Calculated properties

Compound	Symmetry	Method	Unscreened free-electron (Drude) plasma energy [eV]	Minimum principal-axis bare plasma energy ħω_p,min [eV]	Lowest plasmon frequency [eV]	Plasmonic figure of merit −ε′/ε″ at 633 nm	Solar-weighted absorptance of an optically thick sample [%]	Fraction of daylight transmitted by a 10-nm-thick film [%]
rhombohedral Zr4RhIr2	R-3m, no. 166	r²SCAN	4.62	4.52	12.96	0.06	46	32